With transition-state theory on rev-vdW-DF2//r²SCAN+rVV10 (no better than guessing on published processes), we obtain for the initial uptake of tricarbonyl(trimethylenemethane)ruthenium after the inhibitor acetic acid (100 Pa; a full layer wherever it stays) on OH-terminated Cu$_2$O(100) (5.6 bridging groups per nm², a model for native Cu oxide) relative to OH-terminated amorphous SiO$_2$ (4.1 groups per nm²) (10 Pa precursor partial pressure) (remark: this method missed its lab check on sticking probabilities; first steps on ideal surfaces, not a film's selectivity; one patch of a glass that a learned potential made; the limits are for a further step that takes 1 s or no time; the reference surface relaxed to a lower form; the slab has a lower form; this approach missed its lab check on selectivity; uptake on SiO2 may be too high; uptake on oxidised Cu is rough) a lower limit of log10(uptake rate on oxidized Cu / uptake rate on SiO$_2$) at 150 °C of -4.6 and an upper end of the estimated range of log10 of the oxidized Cu to SiO$_2$ uptake rate ratio at 150 °C of -3.3.